| Formula | Case | Theory | Remark | Result |
|---|---|---|---|---|
| SiMe3(NMe2) adsorbed on Si(111), with one OH on each top Si atom | coverage 0.87 × 10¹⁴ cm⁻², molecular state | r2SCAN+rVV10 | an idealized termination | shortest H···N hydrogen-bond distance (surface O-H donor) 1.69 Å; largest Δr(Si–N) upon adsorption 0.033 Å; largest Δr(C–N) upon adsorption 0.018 Å |
| aniline adsorbed on α-quartz SiO2(10-10) with 7.6 vicinal silanols per nm² | coverage 0.76 × 10¹⁴ cm⁻², molecular state | r2SCAN+rVV10 | - | shortest H···N hydrogen-bond distance (surface O-H donor) 1.58 Å; largest Δr(C–N) upon adsorption 0.034 Å; largest Δr(N–H) upon adsorption 0.010 Å |
| acetic acid adsorbed on β-Si3N4(10-10) with 4.5 NH2 and 4.5 NH per nm² | coverage 0.76 × 10¹⁴ cm⁻², molecular state | r2SCAN+rVV10 | - | shortest O-H···N hydrogen bond length, from adsorbate H to acceptor N 1.51 Å; largest Δr(O–H) upon adsorption 0.109 Å; largest Δr(C–O) upon adsorption -0.041 Å; largest Δr(C–H) upon adsorption -0.004 Å |